Simulation summary

Compound	Case	Method	Result
transition state in the aqueous cleavage of the Si-O bond of Si(CH3)3-OSiH3 (a cluster model of a low-k organosilicate) by water (helped by H3PO4)	3 further explicit waters, etchant at 1 mol/L, direct path with no adduct; at this point: Si-O forms, Si-O breaks and 2 H transfers	ωB97M-V/SMD//B3LYP-D4	Wiberg index of the scissile Si–O bond to the leaving group 0.22; IAO partial charge of the central Si 1.51 e; partial charge on the leaving oxygen from intrinsic atomic orbital analysis -0.88 e; Wiberg bond order (WBO) of the forming silicon–oxygen bond 0.42
the second transition state in the aqueous cleavage of the Si-O bond of Si(CH3)3-OSiH3 (a cluster model of a low-k organosilicate) by water (helped by ethylenediamine)	3 further explicit waters, etchant at 1 mol/L, associative path; at this point: Si-O breaks	ωB97M-V/SMD//B3LYP-D4	Wiberg index of the scissile Si–O bond to the leaving group 0.25; IAO partial charge of the central Si 1.51 e; partial charge on the leaving oxygen from intrinsic atomic orbital analysis -1.04 e
first intermediate in the aqueous cleavage of the Si-O bond of Si(NH2)(OH)2-OSiH3 (a cluster model of silicon oxynitride) by H3PO4	3 further explicit waters, etchant at 1 mol/L, associative path; at this point: adduct	ωB97M-V/SMD//B3LYP-D4	Wiberg index of the scissile Si–O bond to the leaving group 0.66; IAO partial charge of the central Si 1.86 e; partial charge on the leaving oxygen from intrinsic atomic orbital analysis -1.03 e
1st TS for Si-O cleavage with HF2⁻(aq) as the etching species and the Si(OSiH3)F2-OSiH3 cluster standing in for SiO2	3 further explicit waters, etchant at 1 mol/L, associative path; at this point: Si-F forms	ωB97M-V/SMD//B3LYP-D4	Wiberg index of the scissile Si–O bond to the leaving group 0.75; IAO partial charge of the central Si 2.02 e; partial charge on the leaving oxygen from intrinsic atomic orbital analysis -1.01 e; Wiberg bond order (WBO) of the forming silicon–fluorine bond 0.19